ordered Hf$_{0.5}$Zr$_{0.5}$O$_2$ (Pc), hydrogen interstitial defect next to a hydrogen interstitial defect (H$_\text{i}$–H$_\text{i}$), polar orthorhombic polymorph, (001) planes occupied alternately by hafnium and zirconium, defect with net charge -1, electron spin 1/2 and symmetry close to C1 by PBEsol on HSE06 geometries (remark: this charge is never the stable one) -> total spin-up minus spin-down population of the H atoms 0.27 electrons, total spin-up minus spin-down population of the Hf atoms 0.06 electrons, total spin-up minus spin-down population of the O atoms 0.22 electrons, total spin-up minus spin-down population of the Zr atoms 0.46 electrons
a-HfO$_2$/a-In$_3$GaZn$_2$O$_8$ interface with a nearby oxygen vacancy, z = 1.7 Å into a-In$_3$GaZn$_2$O$_8$ (z = 0 at interface 1), bonding neighbors: 1 Ga, 2 In, 1 Zn, E$_F$ = 0 at the a-In$_3$GaZn$_2$O$_8$ VBM, O$_2$ molecules as chemical potential reference by HISS (remark: one site in one model; not checked against measurements) -> defect formation energy in charge state +1 2.48 eV, defect formation energy in charge state 0 4.45 eV
second transition structure along the aqueous pathway for HF-facilitated Si–N scission by water in silicon nitride modeled as a Si(OH)$_3$-NHSiH$_3$ cluster, 3 further explicit waters, etchant at 1 mol/L, associative path; at this point: Si-N breaks and H transfer by ωB97M-V/SMD//B3LYP-D4 -> Wiberg bond index (WBI) for the Si-N bond to the departing group 0.20, IAO charge on the central Si atom 1.89 e, IAO atomic charge on the departing N atom -0.97 e
Al_Ga with an additional F near the a-SiO$_2$/a-InGaZnO$_4$ interface, model 2, 6.4 Å into the a-InGaZnO$_4$ from interface 1 by HSE06 hybrid DFT (remark: one site in one model; a metastable level; the glass itself may hold the carrier; the passivant doesn't stay bonded at the defect; includes a wider rearrangement of the stack; its depth differs with its charge; this method missed its lab check) -> (+1/0) charge transition level above the a-InGaZnO$_4$ VBM 1.87 eV
Ru(EtCp)2 adsorbed on Ru(0001) precovered with 10.1 H per nm², in-plane cell area 1.59 nm² by optB88-vdW//rev-vdW-DF2 (remark: the same calculation in rev-vdW-DF2 missed its lab check on clean surfaces; the search may have missed a lower arrangement of the layer) -> E$_{ads}$ (negative if bound) -1.28 eV, adsorption energy penalty vs. the clean surface (positive = weaker binding) 0.17 eV
Ta(110) slab with a single Cl-for-Ta substitution at 4.6 Å depth, Cl does not stay on-site when relaxed by rev-vdW-DF2 -> Cl height above the topmost atoms of the clean surface -5.16 Å, Cl displacement from the ideal lattice site 0.82 Å, nearest Cl–Ta separation 2.53 Å, Bader effective charge of Cl -0.90 e, max. host atom displacement 0.09 Å
TiO$_2$ anatase, film orientation: (101), biaxial strain: 0%, space group: I41/amd, axes: ideal anatase cell by PBEsol on r²SCAN+rVV10 geometries (remark: not checked against measurements) -> mean Born effective charge Z*$_{aa}$ of Ti 6.56 e, average Z*$_{bb}$(Ti) 6.56 e, site-averaged BEC of Ti along c 5.73 e, mean Born effective charge Z*$_{aa}$ of O -3.28 e, average Z*$_{bb}$(O) -3.28 e, site-averaged BEC of O along c -2.87 e
Zn(acac) adsorbed on Ir(111), acac: acetylacetonate by RPBE//rev-vdW-DF2 (remark: the same calculation in rev-vdW-DF2 missed its lab check) -> formation energy ΔE$_f$ with respect to solid zinc and gaseous CH$_4$, H$_2$O and H$_2$ 5.86 eV
quartz (silicon dioxide) (P3$_2$21), mercury replacing silicon (HgSi), net magnetization 0 μB (q = 0), 1 μB (q = -1), metastable geometry for q = 0 by DD-r²SCAN (remark: a lower electronic state was found; other motions may carry the capture; one vibration describes it poorly; such barriers missed their lab check, and real ones can be far lower) -> non-radiative hole-capture barrier by Marcus theory, starting from charge state -1 0.25 eV
the reaction CH3CH2C(O)CHCHCHCH* + O* → CH3CHC(O)CHCHCHCH* + OH* on Rh(111) by optB88-vdW//rev-vdW-DF2 (remark: not checked against measurements) -> surface reaction energy ΔE, each adsorbate in its own cell -0.07 eV
Ga3 Ta5 (I4/mcm), r2SCAN-relaxed structure by LAK -> ρλ along the a axis at constant λ 31.4 ×10⁻¹⁶ Ω m², c-axis ρ₀λ figure of merit in the constant-mean-free-path approximation 13.7 ×10⁻¹⁶ Ω m², ρ$_{0λ}$ from the directionally averaged conductivity in the constant-mean-free-path approximation 22.0 ×10⁻¹⁶ Ω m²
an adatom of O on free-standing monolayer MoSi2N4 by HSE06 hybrid DFT (remark: not checked against measurements) -> binding energy of the free neutral atom to the sheet (positive if bound) 1.22 eV
gaseous MoO(Me-amd), name: (N,N'-dimethylacetamidinato)oxomolybdenum by binary-encounter-Bethe (BEB) theory on Hartree-Fock orbitals with an ωB97M-V threshold (remark: not checked against measurements; Hartree-Fock's electronic state may differ from DFT's) -> k$_{iz}$ (Maxwellian, T$_e$ = 2 eV) 8.6e-16 m³/s, k$_{iz}$ (Maxwellian, T$_e$ = 3 eV) 4.9e-15 m³/s, k$_{iz}$ (Maxwellian, T$_e$ = 5 eV) 2.6e-14 m³/s, k$_{iz}$ (Maxwellian, T$_e$ = 10 eV) 1.3e-13 m³/s
initially bare AlN(10-10) after substitution of 3.2 N per nm², each by 3 Br, removal of one surface atom as AlBr3(g), surface area of 0.93 nm² per cell by HSE06//r²SCAN+rVV10 (remark: not checked against measurements; a rebuilt layer, which a real surface needn't reach; an upper bound) -> lowest removal energy found among the sites, with any ligands supplied by the surface 1.97 eV
gas-phase reaction TiBr(NMe2)3 → Ti(NMe2)3 + Br by r²SCAN-D4//PBE0-D3(BJ) -> bond dissociation enthalpy (BDE) at 298 K 432.4 kJ/mol
amorphous Si$_3$N$_4$ surface with 4.3 NH$_2$ nm⁻² and 4.3 NH nm⁻², HfCl4 adsorbed on a full inhibitor layer of 1,2,4-triazole (bound by triazole + NH2* → C2H2N3* + NH3; 3.4 per nm²), A = 1.16 nm² per cell by transition-state theory on r²SCAN+rVV10 (remark: not checked against measurements; one patch of a glass that a learned potential made; the slab has a lower form; with estimated vibrations) -> Arrhenius desorption activation energy of the intact molecule at 250 °C 1.62 eV, log10 of the pre-exponential for desorption of the adsorbed molecule without reaction, in s⁻¹, at 250 °C 18.1, common logarithm of k$_{des}$ in s⁻¹ for the molecularly adsorbed species leaving intact at 150 °C -1.2, common logarithm of k$_{des}$ in s⁻¹ for the molecularly adsorbed species leaving intact at 250 °C 2.5, common logarithm of k$_{des}$ in s⁻¹ for the molecularly adsorbed species leaving intact at 350 °C 5.0
gas-phase dissociation Ir(NMe2)2⁺ → Ir(NMe2) + NMe2⁺ by ωB97M-V//ωB97X-D3(BJ) (remark: not checked against measurements; a ground state's spin is unsure; the ion is taken intact, though it has a lower isomer) -> dissociation energy (T = 0 K) 4.98 eV
gas-phase dissociation HNsBu2⁺ → CH3CH2CH(CH3)NHC(CH3)CH2CH3 + H⁺, parent molecule: di-sec-butylamine by ωB97M-V//ωB97X-D3(BJ) (remark: not checked against measurements) -> dissociation energy (T = 0 K) 9.64 eV
gas-phase reaction TaF4(OEt) → TaF4 + OEt by ωB97M(2)//PBE0-D3(BJ) (remark: not checked against measurements) -> bond dissociation enthalpy (BDE) at 298 K 450.1 kJ/mol
zinc-blende GaP (F-43m), interstitial H, charge 0, spin 1/2, about C3v symmetry by PBEsol on HSE06 geometries (remark: this charge is never the stable one) -> total spin-up minus spin-down population of the Ga atoms 0.45 electrons, total spin-up minus spin-down population of the H atoms 0.18 electrons, total spin-up minus spin-down population of the P atoms 0.38 electrons
Al vacancy on the Al/Zr-terminated (100) surface of L1_2 Al$_3$Zr, lowest-energy termination, no surface reconstruction by RPBE (remark: the same calculation in r2SCAN missed its lab check on pure metals' adatoms) -> activation energy for migration 2.39 eV, E$_f$ + E$_m$, stoichiometric, 300 °C 3.89 eV
CoSi2 (Fm-3m), fluorite-type structure, under a constant hydrostatic tension of 2 GPa, in tension along [111], other stresses relaxed, stress and strain counted from the hydrostatic state by RPBE (remark: past the first instability in r2SCAN) -> true stress at 25% tensile strain 27.7 GPa, true stress at 27.5% tensile strain 28.9 GPa, true stress at 30% tensile strain 29.6 GPa, true stress at 32.5% tensile strain 29.6 GPa, true stress at 35% tensile strain 29.1 GPa, true stress at 37.5% tensile strain 27.7 GPa
silicon, manganese at a substitutional site (MnSi), +1 charge state, spin-1, nearly tetrahedral (T$_d$) by PBEsol on HSE06 geometries (remark: may be spin-contaminated) -> total spin-up minus spin-down population of the Mn atoms 3.23 electrons, total spin-up minus spin-down population of the Si atoms -1.23 electrons
tantalum mononitride (P-6m2), carbon trapped by the tantalum vacancy, C with 1 N in its first shell, host N relaxed away from lattice positions, Ta vacancy formation included, chemical potentials from diamond and elemental Ta by PBEsol on rescaled r²SCAN geometries (remark: not checked against measurements) -> E$_{sol}$ (no ZPE) 6.62 eV
a-InGaZnO$_4$ (cooling rate 270 K/ps), O atom (bonded to 2 In and 2 Zn; 3.94 Å from the defect) at interstitial H (charge +1; as a hydroxyl; nearest metals Ga at 2.4 Å, Zn at 2.4 Å, Zn at 2.6 Å, Zn at 2.9 Å and Zn at 3.2 Å) by HSE06 on r²SCAN geometries (remark: such values missed their lab check; a learned potential made the glass) -> ¹⁷O C_Q 3.33 MHz
clean (111) surface of copper, reaction HfCp(NMe2)3 → Hf(C5H5)(NMe2)2* + NMe2* (HfCp(NMe2)3 = (cyclopentadienyl)tris(dimethylamido)hafnium) at a full inhibitor layer of methanesulfonic acid (bound by MeSO3H → CH3SO3* + ½ H2; 5.4 per nm²), A = 1.48 nm² per cell by optB88-vdW//r²SCAN+rVV10 (remark: not checked against measurements; a lower path may exist; a surface atom is drawn up, over an unknown barrier; an inhibitor lifts off the surface, over an unknown barrier; an unconfirmed saddle; includes a rearrangement of the surface; the inhibitors move aside, over an unknown barrier; the reference layer relaxed to a lower form) -> TS energy relative to separated reactants 0.46 eV, activation barrier relative to the adsorbed state 1.40 eV, transition-state destabilization by the inhibitor (positive if raised), inhibited minus uninhibited surface at their respective best sites 0.86 eV
the aqueous equilibrium [Au(H2O)2]⁺ ⇌ [Au(OH)(H2O)] + H⁺ by ωB97M-V/SMD//B3LYP-D4 with no outer waters and a literature proton hydration energy (remark: this method missed its lab check; the method's mean absolute error on like measurements is 4.1 log units) -> pK_a at 25 °C 1.5, ΔG°_rxn(25 °C) 8.6 kJ/mol
the gas-phase reaction GaBr3 + H2O → GaBr2(OH) + HBr by ωB97M-V (remark: not checked against measurements; the saddle lies below the separated products; the barrier from the reactants' complex may be much higher) -> enthalpy of activation at 298 K (one step, relative to separated reactants) 40.3 kJ/mol, Gibbs free energy of activation at 298 K and 1 bar (one step, relative to separated reactants) 80 kJ/mol, Gibbs free energy of activation at 500 K and 1 bar (one step, relative to separated reactants) 108 kJ/mol, Gibbs free energy of activation at 700 K and 1 bar (one step, relative to separated reactants) 136 kJ/mol, activation entropy at 298 K and 1 bar for a single step, relative to separated reactants -134 J/(mol K)
Ga atom inserted into amorphous SiBCN containing 8% H, charge 0 e, most stable site in each amorphous cell, cell-averaged by PBEsol on r²SCAN geometries (remark: not checked against measurements; the glass is a bond-switching model; the guest binds to a flaw of the glass in some cells; the glass settled further in some cells) -> solution energy relative to bulk Ga 0.36 eV, solution energy relative to a free Ga atom -2.71 eV
pristine (001) facet of C54-type TiSi$_2$, O atom (bonded to Si and Ti of the surface) of adsorbed atomic O, adsorbed at a surface density of 0.64 × 10¹⁴ per cm² by r²SCAN ΔSCF on r²SCAN+rVV10 geometries (remark: its lab check passed, but had no case like this; the thin slab distorts; the surface is metastable, as it has a lower form) -> binding energy of the O 1s photoemission line (zero at the Fermi level, calibrated using one measured line) 529.89 eV
vacancy-compensated Cd-doped HfO$_2$ (monoclinic, P21/c) with 3.12% Cd on cation sites and 1.56% vacancies on O sites, σ = 0, single SQS configuration, Hf$_{31}$CdO$_{63}$ by DFT (PBEsol) (remark: not checked against measurements) -> energy relative to the polar orthorhombic Pca2_1 phase -58.4 meV per formula unit
disilicon dinitride oxide (Cmc2$_1$), magnesium replacing silicon (MgSi) by HSE06 hybrid DFT (remark: a charge may not be stable; the carriers may be the host's own; the host's gap may be too narrow) -> (+2/0) defect level above the top of the valence band 0.57 eV, (+2/0) defect level below the bottom of the conduction band 6.03 eV